Compound, Space group, Method, Remark, Result
ZnGeO3, Pnma, r2SCAN, -, enthalpy of formation -1.71 eV per atom
Al4MnPd5, "P4/mmm, no. 123", MS-B86bl, not the ground state; doubtful: it includes the strain energy of another functional's geometry, enthalpy of formation -0.87 eV per atom
Ba4Te3S, Pm-3m, SCAN, -, average volume per atom 41.4 Å³/atom
CdIrLi2, "I4/mmm, no. 139", SG4, -, calculated VBM–CBM gap 0.00 eV